[HSE06 on r2SCAN+rVV10 geometries] polar o-phase (Pca21) HfO2 (011) film with 8 layers of metal ions and vacuum on both sides, 37 Å² surface cell with 1 × (3 O removed, 2 N substituted in) on each side, polar along [001] (remark: not checked against measurements; the k-mesh can miss a band edge): electron affinity from the bulk CBM at the positive polar surface = 0.27 eV, electron affinity χ of the negatively poled surface, referenced to the bulk conduction band minimum = 1.52 eV
[rev-vdW-DF2//r2SCAN+rVV10] β-Si3N4(0001) slab carrying 6.0 OH and 6.0 NH surface groups per nm², bis(dimethylamino)dimethylsilane adsorbed, surface cell area 1.50 nm² (remark: not checked against measurements; the slab has a lower form): E_ads of the molecule (negative = bound) = -0.92 eV
[B2GP-PLYP-D3(BJ)//ωB97X-D3(BJ)] gaseous BHF2, name: difluoroborane (remark: not checked against measurements; DFT may falsely share the charge between the ion's pieces): adiabatic ionization energy (the cation is much stretched) = 12.89 eV
[r2SCAN-D4//ωB97X-D3(BJ)] oxidative addition Pt(CH2CHCH2)2(g) + Si2H6(g) → Pt(CH2CHCH2)2(SiH3)2(g) (remark: the same calculation in ωB97M-V missed its lab check on activation energies): enthalpic barrier at 298 K from infinitely separated reactants along the singlet reaction path = 35.7 kJ mol⁻¹
[DFT (r2SCAN)] Hf_Zn-H complex near the a-HfO2/a-InGaZn4O7 interface, a-InGaZn4O7 side of interface 1, d = 2.1 Å (remark: one site in one model; not checked against measurements): dissociation energy for release of a free H atom, EF = E_VBM of a-InGaZn4O7 = 4.53 eV, binding energy of H relative to a free H atom (positive if bound), Fermi level at midgap of amorphous InGaZn4O7 = 3.87 eV, E_bind of H (isolated-atom reference, positive = stable against loss of the atom), EF at the amorphous InGaZn4O7 CBM = 3.21 eV
[DFT (r2SCAN)] amorphous InGaZnO4 with a low mass density of 5.24 g cm⁻³, O atom (bonded to 2 Ga and 1 Zn; 3.72 Å from the defect) at interstitial H (charge +1; as a hydroxyl; nearest metals In at 2.6 Å, Zn at 2.7 Å, Zn at 2.7 Å, Zn at 2.7 Å and Ga at 3.3 Å) (remark: not checked against measurements; a learned potential made the glass; without the cell's charged background, about 0.2 eV higher per unit of positive charge; with the core hole its sign may differ): O 1s BE shift (initial state only) vs. mean O BE of the defect-free film = -0.10 eV, initial-state O 1s core-level shift (CLS) from the same atom's binding energy in the pristine structure = 0.09 eV
[r2SCAN+rVV10] Si-doped wurtzite AlN with Si on 6.25% of cation sites and charge-compensating vacancies on 2.08% of cation sites, (0001) film, equibiaxial strain +3%, one SQS realization, cell contents Al44Si3N48: crystal volume per cation-sublattice site = 21.45 Å³, c/a axial ratio = 1.529, ⟨u⟩ = 0.3901, in-plane film stress, averaged over the two in-plane directions (tensile > 0) = 12.5 GPa
[B2GP-PLYP-D3(BJ)//ωB97X-D3(BJ)] the gas-phase dissociative electron attachment e⁻ + AlBrI → AlBr⁻ + I (remark: not checked against measurements): thermodynamic energy threshold E_thr at 0 K = 1.42 eV
[rev-vdW-DF2//r2SCAN+rVV10] clean Si(001)-2x1, one subsurface Sn just under the site, reaction Si2H6(g) → Si2H5* + H* (dissociative adsorption) at the two atoms of one dimer (bare Si and bare Si), 2.36 nm² supercell (remark: r2SCAN+rVV10 missed its lab check on barriers): transition-state energy relative to the adsorbed state = 0.27 eV, ETS − E(separated reactants) = -0.29 eV, activation energy of the reverse reaction = 1.92 eV, energetic span δE, max(Ej − Ei) with state j after state i = 0.27 eV
[DFT (r2SCAN)] Al5W (#182), jump of one host Al atom into a neighboring Al vacancy, jump between Al Wyckoff positions from 2b to 6g, length 2.75 Å, fractional displacement (0.34, 0.34, 0.25) (remark: not checked against measurements): forward hop barrier = 0.86 eV, saddle-point energy relative to the final state of the forward jump = 0.62 eV
[RPBE] Co (#225), interstitial F atom, FM order, global-minimum site, CN(F–Co) = 4: F LVM energy (lowest of 3 modes, fixed host) = 53 meV, ħω_2 of F in the frozen host (ω1 ≤ ω2 ≤ ω3) = 53 meV, highest F vibrational frequency ħω in the rigid-lattice approximation = 53 meV
[r2SCAN+rVV10] single Cs atom on defective monolayer h-BN (free-standing, 4-atom vacancy: one B and its three first neighbours), at the first-order saddle point of the penetration path: atom-to-midplane distance of the sheet = 0.00 Å, Bader charge of Cs = 0.60 e, Hirshfeld-partitioned spin magnetization on Cs = 0.13 μB, M_tot = 1 μB, nearest-neighbor Cs–B distance = 2.49 Å, nearest-neighbor Cs–N distance = 2.74 Å
[RPBE] single silicon atom on the (110) face of tantalum (remark: the same calculation in r2SCAN+rVV10 missed its lab check on barriers): hopping barrier along the easiest diffusion direction = 0.751 eV
[HISS] interstitial O2 in amorphous InGaZnO_x (In:Ga:Zn = 2:1:3), at a site beside a void where it rests at charge 0 as a triplet O2 molecule, with O bonded to Zn at 2.39 Å, and O bonded to Zn at 2.20 Å, Zn at 2.35 Å (remark: a learned potential made the glass; not checked against measurements, and a related check on crystals missed; one site in one model): effective U of the defect = -0.14 eV
[DFT (r2SCAN)] CoSi (P213), free-standing 0.76 nm thick (111) film, 12 atomic layers, unlike faces with the top one Co-terminated and cut 0.71 Å above the next Si layer (remark: magnetic here, unlike the bulk, perhaps spuriously; functionals differ widely on its moments): maximum atomic magnetic moment = 0.84 μB, minimum local magnetic moment (negative if antiparallel to the largest) = -0.66 μB, Σμ_i over all atoms in the 24-atom cell = 7.15 μB
[rev-vdW-DF2//r2SCAN+rVV10] bare W(110) surface, reaction HfCl4 → HfCl3* + Cl* at a full inhibitor layer of isopropanol (bound by iPrOH → C3H7O* + ½ H2; 4.0 per nm²), less one molecule per cell,, surface cell area 1.48 nm² (remark: not checked against measurements): energy of the adsorbed products relative to the separated reactants = -2.26 eV